{"compound": "TiSn3S4Se4", "space_group": "Pm", "system": "Sb substituting for Sn (site 3 of 3), 1 in 6", "method": "HSE06+D3(BJ)", "energy of substitution [eV]": 1.0}
{"compound": "rhombohedral Ti2Se3(11-20) surface", "space_group": "R-3c", "system": "12.5 Å film", "method": "r2SCAN", "E_vac − E_F [eV]": 4.8}
{"compound": "tetragonal Mg3Si2(100) surface", "space_group": "P43212", "system": "10.4 Å film", "method": "HSE12s", "remark": "doubtful: it includes the strain energy of another functional's geometry", "surface energy σ [J m⁻²]": 0.7}
{"compound": "trigonal HgZn2S2Se(11-20) surface", "space_group": "P3m1", "system": "6.0 Å film", "method": "r2SCAN", "conduction band minimum below the vacuum level [eV]": 4.1}